Simulation summary

[rev-vdW-DF2//r²SCAN+rVV10] (2×1)-reconstructed Si(100) carrying one H on every dimer atom, etch step (*Si)2SiF2 + HF(g) + H2O(g) → (*Si)SiF3 + *SiH + H2O(g) (HF breaking the Si-Si back bond, with H2O as the proton's relay; once the site has reacted with 1 HF), 1.18 nm² cell (remark: not checked against measurements): pre-reaction coadsorption energy of both molecules, negative when bound = -0.74 eV, energy of the separated products relative to the separated reactants = -1.11 eV, reaction energy from the separated reactants to the adsorbed products, before desorption = -1.18 eV, E_des of the gaseous product = 0.08 eV
[r²SCAN+rVV10] CH3 adsorbed on amorphous Al2O3 with 7.2 OH per nm², coverage 0.90 per nm², intact (remark: one small patch, and a learned potential made the glass; the surface is metastable, as it has a lower form): E_def(surface) = 0.06 eV, adsorbate preparation energy = 0.01 eV, interaction energy (E_int) of the distorted fragments, adsorbate and surface = -0.42 eV, E_ads,nl (nonlocal dispersion part of the adsorption energy) = -0.12 eV, change in zero-point vibrational energy on adsorption = 0.07 eV, maximum harmonic frequency of the adsorbate = 3277 cm-1
[harmonic transition-state theory on rev-vdW-DF2] reaction CHC* → CH* + C* on Si-terminated hexagonal MoSi2(10-11) (remark: this method missed its lab check on barriers): log10 kf(200 °C) in s⁻¹ = -6.9, log10 kf(300 °C) in s⁻¹ = -3.4, log10 kf(400 °C) in s⁻¹ = -0.8, 300 °C reverse rate constant per site at unit coverages, log10(k/s⁻¹) = -1.8
[HSE06 ΔSCF on r²SCAN+rVV10 geometries] gaseous triisopropylaluminium (Al(iPr)3), Al atom (bonded to 3 C), isolated molecule (remark: its lab check passed, but lacked some of these elements): Al 2p3/2 chemical shift referenced to the aluminum atom bonded to 3 Cl in the free AlCl₃ molecule = -4.00 eV
[ωB97M-V/SMD//B3LYP-D4] intermediate in the aqueous oxidation of the Si-H bond of Si(OSiH3)(SiH3)2-H (a cluster model of silicon's native oxide) by peracetic acid, 3 further explicit waters, etchant at 1 mol/L, multistep oxidation; at this point: adduct: Si(central)–H(leaving) Wiberg index = 0.89, charge of the central Si in Knizia's intrinsic atomic orbital scheme = 0.69 e, leaving H atom charge (IAO) = -0.17 e
[rev-vdW-DF2//r²SCAN+rVV10] bare TiN(100) slab, reaction [C4H7O]* + Ru(EtCp)2 → EtCp* + [C4H7O]Ru(EtCp)* (Ru(EtCp)2 = bis(ethylcyclopentadienyl)ruthenium) at a full inhibitor layer of butanal (bound by butanal → C4H7O* + ½ H2; 5.6 per nm²), 1.78 nm² cell (remark: not checked against measurements; a structure isn't fully relaxed; from a constrained structure, not a true saddle): transition-state energy referenced to the reactants at infinite separation = 7.21 eV, transition-state energy relative to the adsorbed state = 7.88 eV
[PBEsol + Landauer transport] O interstitial at the asymmetric Σ27 (1 4̄ 1)/(1̄1 4̄ 5) grain boundary in bcc Mo (θ = 35.4°), site ranked 64 of 87 from the most stable by a learned potential, 0.79 solute atoms per nm² (remark: the same calculation in r2SCAN missed its lab check on pure metals' clean boundaries; the solute changed the boundary's structure): solute-induced increase in specific grain boundary resistance = 0.125 fΩ m², area-normalized resistance = 1.03 fΩ m², R̄ (incident from (1 4̄ 1) grain) = 56.9 %, R̄ (incident from (1̄1 4̄ 5) grain) = 56.3 %, Landauer conductance per unit cross-sectional area = 0.5471 ×10¹⁵ S/m²
[r²SCAN+rVV10] HI adsorption complex on OH-covered amorphous HfO₂, with 6.7 OH groups/nm², coverage 0.84 per nm², intact (remark: one small patch, and a learned potential made the glass; at best metastable, as a reacted form is lower in r2SCAN+rVV10): E_def(surface) = 0.02 eV, adsorbate preparation energy = 0.00 eV, interaction energy (E_int) of the distorted fragments, adsorbate and surface = -0.56 eV, E_ads,nl (nonlocal dispersion part of the adsorption energy) = -0.27 eV, change in zero-point vibrational energy on adsorption = 0.03 eV, maximum harmonic frequency of the adsorbate = 2266 cm-1
[r²SCAN] c-boron nitride, H_N, charge -2, H relaxed off the site, like an interstitial beside a vacancy: H off-site displacement Δr = 1.94 Å
[rev-vdW-DF2//r²SCAN+rVV10] NH₂/NH-terminated a-Si₃N₄ (4.3 NH₂ nm⁻², 4.3 NH nm⁻²), etch step (*N)3Si(NH2) + HF(g) → (*N)2SiF(NH2) + *NH (HF breaking the Si-N back bond), at the Si that starts bonded to N at 1.72, N at 1.75, N at 1.77 and N at 1.77 Å, whose 1.77 Å bond breaks, 1.16 nm² cell (remark: r2SCAN+rVV10 missed its lab check on barriers; a higher saddle may lie on the way; its edge-sharing tetrahedra may be unusually reactive; one patch of a glass that a learned potential made; one site of one small amorphous model; the saddle covers only a later part of the step; the surface is metastable, as it has a lower form): ΔE‡ relative to the adsorbed reactants = 1.86 eV, ΔE‡ measured from the separated reactants = 0.89 eV
[LAK on r²SCAN geometries] a-InGaZnO₄ (cooling rate 270 K/ps), O atom (bonded to 1 Ga and 3 Zn; 3.56 Å from the defect) at interstitial H (charge +1; as a hydroxyl; nearest metals In at 2.7 Å, Zn at 2.8 Å, In at 2.8 Å, In at 3.1 Å and In at 3.1 Å) (remark: such values missed their lab check; a learned potential made the glass; includes a lasting rearrangement of the glass; the sign means little, as η is near 1): C_Q(¹⁷O) = 2.19 MHz
[r²SCAN with a full core hole] amorphous In-Ga-Zn oxide (In:Ga:Zn = 1:1:4), O atom (neighbours Zn at 1.95 Å (which has 4 O), In at 2.11 Å (5 O), In at 2.18 Å (5 O), Zn at 2.21 Å (5 O); 2.82 Å from the defect) at an O vacancy (charge +2; the missing O was bonded to 1 In and 3 Zn; nearest metals Zn at 2.4 Å, Zn at 2.4 Å, Zn at 2.4 Å, In at 2.6 Å and Zn at 3.1 Å) (remark: such values missed their lab check; a learned potential made the glass; includes a lasting rearrangement of the glass): oxygen K-edge absorption threshold shift ΔE relative to the same atom in the absence of the defect = -0.53 eV, O K-edge XAS centroid shift vs. the same atom in the defect-free structure = 0.03 eV